Within GGA-PBEsol, Mn3Ge [P63/mmc] is found to have a net spin moment of 1.10 Bohr magnetons per atom. When Mn3Ge (D0_22, I4/mmm) is measured, the saturation moment per atom is 0.23 μB (298 K, composition Mn3.4Ge).
The (11-20) surface of IrCo2Pt [R-3m] (5.3 Å film) was studied in PBEsol+SOC, where its net spin moment equals 1.16 Bohr magnetons per atom.
Within HISS, the (110) surface of RuRh2Co [P4/mmm] (3.7 Å film) (remark: doubtful: the run may have ended in a false, metastable or unconverged electronic or spin state) is found to have a net spin moment of 1.39 Bohr magnetons per atom.
the ordered CoIn0.2Al0.8(101) surface [P4/mmm] (8.4 Å thin film) was studied in GGA-PBEsol, where its net spin moment equals 0.23 Bohr magnetons per atom.
the Cu3AgCo3(11-20) surface [R3m] (3.8 Å thin film) was studied in r2SCAN meta-GGA, where its net spin moment equals 0.83 Bohr magnetons per atom.
Within GAM, the Ni8Co3Fe(10-10) surface [P-31m] (7.4 Å thin film) is found to have a net spin moment of 1.15 Bohr magnetons per atom.
the RhMnHf2(110) surface [Fm-3m] (6.7 Å thin film) was studied in GGA-PBEsol, where its net spin moment equals 0.35 Bohr magnetons per atom.
Within DFT-LDA, an atomically thin sheet of CoO8Cl2 [R-3] (2 monolayers) is found to have a net spin moment of 0.27 Bohr magnetons per atom.
GaZnMn4C2 [P-6m2] was studied in BEEF-vdW, where its net spin moment equals 0.95 Bohr magnetons per atom.
CrLi2NaO4 [I-42m] was studied in GGA-PBEsol, where its net spin moment equals 0.12 Bohr magnetons per atom.
An atomically thin sheet of Ni2MnS6 [C2/m] (layer number N = 1) was studied in MS1, where its net spin moment equals 0.33 Bohr magnetons per atom.
the Al2MnTi(110) surface [P4/mmm] (3.9 Å thin film) was studied in SOGGA, where its net spin moment equals 0.96 Bohr magnetons per atom.
the Pt2Fe(001) surface [I4/mmm] (5.7 Å thin film) was studied in r2SCAN meta-GGA, where its net spin moment equals 1.40 Bohr magnetons per atom.
Within r2SCAN meta-GGA, the Co5IrSc6(010) surface [Cmmm] (6.6 Å thin film) (remark: doubtful) is found to have a net spin moment of 0.23 Bohr magnetons per atom.
Within HSE06 hybrid DFT, the (001) facet of CuZrF6 (copper(II) hexafluorozirconate) [C2/m] (12.4 Å thin film) (remark: doubtful) is found to have a net spin moment of 0.12 Bohr magnetons per atom.
Within HSE06 hybrid DFT, PtCuF6 [R-3] is found to have a net spin moment of 0.12 Bohr magnetons per atom.
Within HSE06 hybrid DFT, Mn3Re3Cd2Ge4 [Cmmm] is found to have a net spin moment of 0.93 Bohr magnetons per atom.
Within rMS-RPBEl, Cs2UBr6 (cesium hexabromouranate(IV)) [Fm-3m] is found to have a net spin moment of 0.22 Bohr magnetons per atom.
The (001) surface of PaCl4 [I41/amd] (5.6 Å film) was studied in r2SCAN meta-GGA, where its net spin moment equals 0.20 Bohr magnetons per atom.
Within GGA-PBEsol, a (101) film of Sc3Ru2Pt (about 12 Å thick ({310} on the underlying cubic axes), with Fe for the outermost Ru) is found to have a net spin moment of 0.20 Bohr magnetons per atom.
The (001) surface of CoCu2 [P2/m] (18.5 Å film) was studied in optB88-vdW, where its net spin moment equals 0.52 Bohr magnetons per atom.
the PdPt2Fe3(110) surface [P4/mmm] (7.6 Å thin film) was studied in HSE06 hybrid DFT, where its net spin moment equals 1.85 Bohr magnetons per atom.
Within GGA-PBEsol, the (001) facet of CaRuO3 (calcium ruthenium trioxide) [Pnma] (10.6 Å thin film) is found to have a net spin moment of 0.13 Bohr magnetons per atom.
Within r2SCAN meta-GGA, the (100) surface of orthorhombic LuFeO3 [Pnma] (11.0 Å film) is found to have a net spin moment of 1.00 Bohr magnetons per atom.
Within DFT-LDA, a (0001) film of Rh2Ni3 (about 10 Å thick ({111} on the underlying cubic axes), with Cu for the outermost Ni) is found to have a net spin moment of 0.27 Bohr magnetons per atom.
Within HSE06 hybrid DFT, a (100) film of Rh2AgSn2 (about 11 Å thick (on the ordered crystal's own axes), with Co for the outermost Rh) is found to have a net spin moment of 0.24 Bohr magnetons per atom.
Co4Mg2As3P [Amm2] was studied in PBEsol+SOC, where its net spin moment equals 0.18 Bohr magnetons per atom.
Within GGA-PBEsol, the InRh2Pu2(100) surface [P4/mbm] (11.1 Å thin film) is found to have a net spin moment of 2.02 Bohr magnetons per atom.
Within BEEF-vdW, ScFeCo2Sb2 [Pmn21] is found to have a net spin moment of 0.50 Bohr magnetons per atom.
Within HISS, a (001)-oriented film of TiRbSe2 (approximately 8 Å thick, indexed in the ordered unit cell, with S on the outermost Se sites) is found to have a net spin moment of 0.25 Bohr magnetons per atom.
A (110)-oriented film of AlGd (thickness t ≈ 8 Å) was studied in GGA-PBEsol, where its net spin moment equals 3.73 Bohr magnetons per atom.
Mn2Se3 [R-3] was studied in mBEEF, where its net spin moment equals 1.44 Bohr magnetons per atom.